Calculated properties

When the ZrHfSr₂O₆(0 0 1) surface in P2₁/c, monoclinic (film thickness 11.7 Å) is calculated with DFT-PBE, the ionisation energy is 5.75 eV.

When the (001) surface of Ga2Al2GeO8 in C2/m (22.9 Å film) is calculated with DFT (LDA), the ionisation energy is 7.02 eV.

When the Zn₂PI(112̄0) surface in P3m1, trigonal (film thickness 8.1 Å) is calculated with revPBE+D3, the ionisation energy is 5.24 eV.

We ran DFT-PBEsol on the β-Si₃N₄(0001) surface in P6₃/m, hexagonal (film thickness 5.8 Å) and found that its ionisation energy is 6.23 eV.

When an atomically thin sheet of β-HfNI (1 ML) is calculated with PBE+D3(BJ), the ionisation energy is 4.97 eV.

When an atomically thin sheet of 4H-SnS₂ (number of layers: 2) is calculated with DFT (LDA), the ionisation energy is 6.88 eV. As measured, SnS2 (P-3m1) has an ionisation energy of 6.44 eV (single crystal, 300 K, slight surface contamination, possible band bending, XPS).

We ran DFT-PBE on a (1 1 0)-oriented surface of galena (PbS) in Fm3̄m, cubic (film thickness 4.2 Å) and found that its ionisation energy is 4.83 eV. Measurements on PbS (Fm-3m) find an ionisation energy of 5 eV (photoemission threshold).

When the α-cristobalite SiO₂(1 0 0) surface in P4₁2₁2, tetragonal (film thickness 10.0 Å) is calculated with DFT-PBEsol, the ionisation energy is 7.52 eV. Measurements on SiO2 (amorphous) find an ionisation energy of 9.4 eV.

We ran HSE06@PBE on the (11-20) surface of BaPbSSe in R3m (9.0 Å film) and found that its ionisation energy is 4.60 eV.

We ran DFT-PBE on the (11-20) surface of Mg2ZnSTe2 in P3m1 (8.7 Å film) and found that its ionisation energy is 5.72 eV.

When the (110) surface of LuNaSSe in I41md (11.9 Å film) is calculated with DFT-r2SCAN, the ionisation energy is 5.14 eV.

When the rock-salt ScN(1 1 0) surface in Fm3̄m, cubic (film thickness 6.4 Å) is calculated with DFT-PBE, the ionisation energy is 3.51 eV.

When the AlIn₂Sb₃(112̄0) surface in P3m1, trigonal (film thickness 4.5 Å) is calculated with DFT-PBEsol, the ionisation energy is 4.93 eV.

When the NaHS(1 1 0) surface in P2₁/m, monoclinic (film thickness 8.7 Å) is calculated with DFT (LDA), the ionisation energy is 5.17 eV.

When the SnPbSSe(112̄0) surface in R3m, rhombohedral (film thickness 8.4 Å) is calculated with revPBE, the ionisation energy is 4.34 eV.

When the wurtzite MgTe(112̄0) surface (film thickness 11.4 Å) is calculated with DFT-r2SCAN, the ionisation energy is 6.18 eV.